Within GGA-PBEsol, Ta$_2$W$_2$Mo (R3m) is found to have an electronic density of states near the Fermi level (within about 0.4 eV) of 0.502 states/eV per atom. A neutral N vacancy (next to 3 Ti and 3 Zr) in ZrTi2N3 (P-3m1) (24-atom cell) was studied in GGA-PBEsol, where its electronic density of states near the Fermi level (within about 0.4 eV) equals 0.409 states/eV per atom. Substitutional Co on the Si site (Co$_{\mathrm{Si}}$) (site 6 of 9) in SnGeCSi$_9$ (Cm) (3.7% Co substitution) was studied in r²SCAN, where its electronic density of states near the Fermi level (within about 0.4 eV) equals 0.159 states/eV per atom. Within r²SCAN, ordered W$_{0.5}$Mo$_{0.5}$C (Pmm2) is found to have an electronic density of states near the Fermi level (within about 0.4 eV) of 0.171 states/eV per atom. A neutral vacant Ta site (Va$_{\mathrm{Ta}}$) in TaRe (Cmmm) (32-atom host supercell) was studied in DFT-LDA, where its electronic density of states near the Fermi level (within about 0.4 eV) equals 0.595 states/eV per atom. Within r2SCAN+rVV10, substitutional Bi on the Se site (Bi$_{\mathrm{Se}}$) (site 3 of 4) in TaNbW$_2$Se$_8$ (Pmm2) (1/16 substitution) is found to have an electronic density of states near the Fermi level (within about 0.4 eV) of 0.283 states/eV per atom. Within r²SCAN, substitutional Sn on the Al site (Sn$_{\mathrm{Al}}$) in Ti$_4$Al$_2$CN (P$\bar{3}$m1) (1/8 substitution) is found to have an electronic density of states near the Fermi level (within about 0.4 eV) of 0.402 states/eV per atom. Within r²SCAN, a neutral Si interstitial in CoNi3Si8 (Cmmm) (24-atom cell) is found to have an electronic density of states near the Fermi level (within about 0.4 eV) of 0.260 states/eV per atom. Within r²SCAN, a neutral vacant Se site (Va$_{\mathrm{Se}}$) (next to 3 W) in NbWSe$_4$ (P$\bar{6}$m2) (24-atom host supercell) (remark: doubtful) is found to have an electronic density of states near the Fermi level (within about 0.4 eV) of 0.458 states/eV per atom. Within r2SCAN+SOC, Hf2Ti2NbN5 (R3m) is found to have an electronic density of states near the Fermi level (within about 0.4 eV) of 0.366 states/eV per atom. Sn substituting for Pt in HfPtSe4 (P-3m1) (1 in 4) was studied in GGA-PBE (remark: doubtful: the average over energy may be far from the value at the Fermi level itself, and can even change the other way), where its electronic density of states near the Fermi level (within about 0.4 eV) equals 0.104 states/eV per atom. Within GGA-PBEsol, substitutional S on the N site (S$_{\mathrm{N}}$) in vanadium nitride (P6$_3$/mmc) (12.5% S substitution) is found to have an electronic density of states near the Fermi level (within about 0.4 eV) of 0.500 states/eV per atom. Within r2SCAN+rVV10, substitutional As on the Te site (As$_{\mathrm{Te}}$) (site 1 of 6) in ordered WSe$_{0.5}$Te$_{1.5}$ (Pm) (1/12 substitution) is found to have an electronic density of states near the Fermi level (within about 0.4 eV) of 0.281 states/eV per atom. A neutral vacant Sr site (Va$_{\mathrm{Sr}}$) in SrAl$_4$ (I4/mmm) (25-atom host supercell) was studied in AM05, where its electronic density of states near the Fermi level (within about 0.4 eV) equals 0.282 states/eV per atom. A neutral Al self-interstitial (Al$_{\mathrm{i}}$) in LaYAl$_6$ (P$\bar{6}$m2) (48-atom host supercell) was studied in GGA-PBEsol, where its electronic density of states near the Fermi level (within about 0.4 eV) equals 0.313 states/eV per atom. Within GGA-PBEsol, substitutional In on the Ru site (In$_{\mathrm{Ru}}$) in 4H-barium ruthenate (P6$_3$/mmc) (1/8 substitution) is found to have an electronic density of states near the Fermi level (within about 0.4 eV) of 0.580 states/eV per atom. Within LDA (VWN), TaMoS$_4$ (Pmmn) (remark: doubtful) is found to have an electronic density of states near the Fermi level (within about 0.4 eV) of 0.430 states/eV per atom. Cd substituting for Pd in PdNi (R-3m) (12.5% Cd) was studied in GGA-PBE, where its electronic density of states near the Fermi level (within about 0.4 eV) equals 1.327 states/eV per atom, its spin polarization near E$_F$ equals -58.85 %, its net spin magnetic moment per cell equals 7.081 Bohr magnetons and its highest spin moment of any atom equals 0.820 Bohr magnetons. In substituting for Sn (next to 3 Au and 3 Cu) in Au3CuSn4 (P-3m1) (1 in 16) was studied in PBE+D3(BJ), where its electronic density of states near the Fermi level (within about 0.4 eV) equals 0.329 states/eV per atom. A neutral Te antisite on the Sb site (Te$_{\mathrm{Sb}}$) (site 2 of 2) in GeGa$_2$Sb$_2$Te$_7$ (P3m1) (36-atom host supercell) was studied in r2SCAN+rVV10, where its electronic density of states near the Fermi level (within about 0.4 eV) equals 0.328 states/eV per atom. In substituting for Mo in TaMoSe4 (P-6m2) (1 in 4) was studied in optB88-vdW (remark: doubtful), where its electronic density of states near the Fermi level (within about 0.4 eV) equals 0.659 states/eV per atom. Within GGA-PBE, substitutional Cl on the B site (Cl$_{\mathrm{B}}$) (site 3 of 3) in hP12-tungsten diboride (4.17% Cl substitution) is found to have an electronic density of states near the Fermi level (within about 0.4 eV) of 0.319 states/eV per atom. Within LAK, Li$_2$Sn$_5$ (P4/mbm) is found to have an electronic density of states near the Fermi level (within about 0.4 eV) of 0.318 states/eV per atom. Within GGA-PBEsol, Pd12In3Pb (Im-3m) (remark: doubtful) is found to have an electronic density of states near the Fermi level (within about 0.4 eV) of 0.598 states/eV per atom. Substitutional Fe on the vanadium site (Fe$_{\mathrm{V}}$) in cubic trivanadium silicide (1/24 substitution) was studied in GGA-PBEsol, where its electronic density of states near the Fermi level (within about 0.4 eV) equals 1.134 states/eV per atom. Within GGA-PBEsol, Co2FeSi (Fm-3m) (remark: doubtful) is found to have an electronic density of states near the Fermi level (within about 0.4 eV) of 0.791 states/eV per atom and a spin polarization near E$_F$ of -48.59 %. Within r²SCAN, V substituting for Ti in HfZrTi2Si8 (Cm) (1 in 4) is found to have an electronic density of states near the Fermi level (within about 0.4 eV) of 0.319 states/eV per atom. Within rev-vdW-DF2, P substituting for Se in TaMoSe2Te2 (P-6m2) (12.5% P) (remark: doubtful) is found to have an electronic density of states near the Fermi level (within about 0.4 eV) of 0.533 states/eV per atom. Sc$_2$PCl$_3$ (P4/mmm) was studied in optB86b-vdW, where its electronic density of states near the Fermi level (within about 0.4 eV) equals 0.280 states/eV per atom. Within GFN1-xTB (tight binding), Si$_2$CGe (P$\bar{4}$m2) is found to have an electronic density of states near the Fermi level (within about 0.4 eV) of 0.040 states/eV per atom. Within GGA-PBE, a neutral interstitial C atom (C$_{\mathrm{i}}$) in hcp gold (P6$_3$/mmc) (36-atom host supercell) (remark: doubtful) is found to have an electronic density of states near the Fermi level (within about 0.4 eV) of 0.276 states/eV per atom. Within GGA-PBEsol, substitutional Nb on the Hf site (Nb$_{\mathrm{Hf}}$) in HfMo$_2$ (Fd$\bar{3}$m) (1/8 substitution) is found to have an electronic density of states near the Fermi level (within about 0.4 eV) of 0.581 states/eV per atom.